DFT results

Calculations on NV⁻ in diamond with back Ge+Ge+Ge at (+2, +2, −2)% strain, 0.57% ¹³C with VASP (PBE) and PyCCE yield a nuclear memories per centre of 0.143, a Ramsey time T2* of 3.98 µs and a Hahn-echo time T2 of 1.70 ms. With r2SCAN hyperfine tensors, we obtain for the NV⁻ defect in cubic SiC containing 1.1% carbon-13 and 3.7% silicon-29 a nuclear memories per centre of 0.665.